Simulation summary

We ran transition-state theory on r2SCAN+rVV10 on a Rh adatom on Cu(110) (remark: this method missed its lab check on barriers) and found that its rate per path of hopping in the second easiest direction (25 °C) is 9e-23 s⁻¹, its rate per path of hopping in the second easiest direction (100 °C) is 8.1e-16 s⁻¹, its rate per path of hopping in the second easiest direction (250 °C) is 6.9e-08 s⁻¹ and its rate per path of hopping in the second easiest direction (400 °C) is 0.0017 s⁻¹.

When a single Rh atom adsorbed on clean AlN(10-10) is calculated with transition-state theory on HSE06//r2SCAN+rVV10 with r2SCAN+rVV10's prefactor (remark: the same calculation in r2SCAN+rVV10 missed its lab check on barriers), the rate per path of hopping in the second easiest direction (25 °C) is 2.3e-06 s⁻¹, the rate per path of hopping in the second easiest direction (100 °C) is 0.0095 s⁻¹, the rate per path of hopping in the second easiest direction (250 °C) is 130 s⁻¹ and the rate per path of hopping in the second easiest direction (400 °C) is 25000 s⁻¹.

When a single Ir adatom on bare GaN(10-10) is calculated with transition-state theory on r2SCAN+rVV10 (remark: this method missed its lab check on barriers; assumes that the spin changes freely along the path), the rate per path of hopping in the second easiest direction (25 °C) is 1.4e-13 s⁻¹, the rate per path of hopping in the second easiest direction (100 °C) is 1.8e-08 s⁻¹, the rate per path of hopping in the second easiest direction (250 °C) is 0.012 s⁻¹ and the rate per path of hopping in the second easiest direction (400 °C) is 20 s⁻¹.

When isolated Al_ad on H:Si(100)-(2×1) (one Si–H bond per dimer atom) is calculated with transition-state theory on r2SCAN+rVV10 (remark: this method missed its lab check on barriers), the rate per path of hopping in the second easiest direction (25 °C) is 6.5e+06 s⁻¹, the rate per path of hopping in the second easiest direction (100 °C) is 8.7e+07 s⁻¹, the rate per path of hopping in the second easiest direction (250 °C) is 1.7e+09 s⁻¹ and the rate per path of hopping in the second easiest direction (400 °C) is 8.7e+09 s⁻¹.

We ran transition-state theory on r2SCAN+rVV10 on a single Al_ad on clean NiSi(010) (standard Pnma setting, b shorter than a and c) (remark: this method missed its lab check on barriers; probably depends on the cell's size; the thin slab distorts; the surface is metastable, as it has a lower form) and found that its rate per path of hopping in the second easiest direction (25 °C) is 1e-11 s⁻¹, its rate per path of hopping in the second easiest direction (100 °C) is 6.5e-07 s⁻¹, its rate per path of hopping in the second easiest direction (250 °C) is 0.20 s⁻¹ and its rate per path of hopping in the second easiest direction (400 °C) is 220 s⁻¹.

We ran transition-state theory on HSE06//r2SCAN+rVV10 with r2SCAN+rVV10's prefactor on a single Co adatom on bare α-quartz SiO2(0001), closed by siloxane bridges (remark: the same calculation in r2SCAN+rVV10 missed its lab check on barriers) and found that its rate per path of hopping in the second easiest direction (25 °C) is 1e+11 s⁻¹.

When a single Cu adatom on Mo(110), with half a layer of O in threefold hollows (2×1) is calculated with transition-state theory on rev-vdW-DF2 with r2SCAN+rVV10's prefactor (remark: the same calculation in r2SCAN+rVV10 missed its lab check on barriers), the rate per path of hopping in the second easiest direction (25 °C) is 1.8e-10 s⁻¹, the rate per path of hopping in the second easiest direction (100 °C) is 4.5e-06 s⁻¹, the rate per path of hopping in the second easiest direction (250 °C) is 0.45 s⁻¹ and the rate per path of hopping in the second easiest direction (400 °C) is 270 s⁻¹.

When a Cu adatom on W(100) is calculated with transition-state theory on r2SCAN+rVV10 (remark: this method missed its lab check on barriers; the slab's magnetism may be an artefact), the rate per path of hopping in the second easiest direction (25 °C) is 0.058 s⁻¹, the rate per path of hopping in the second easiest direction (100 °C) is 34 s⁻¹, the rate per path of hopping in the second easiest direction (250 °C) is 48000 s⁻¹ and the rate per path of hopping in the second easiest direction (400 °C) is 2.7e+06 s⁻¹.

We ran transition-state theory on RPBE with rev-vdW-DF2's prefactor on a single Au atom adsorbed on the pristine β-Mo2N(001) surface (remark: the same calculation in r2SCAN+rVV10 missed its lab check on barriers) and found that its rate per path of hopping in the second easiest direction (25 °C) is 1.7 s⁻¹, its rate per path of hopping in the second easiest direction (100 °C) is 490 s⁻¹, its rate per path of hopping in the second easiest direction (250 °C) is 310000 s⁻¹ and its rate per path of hopping in the second easiest direction (400 °C) is 1.1e+07 s⁻¹.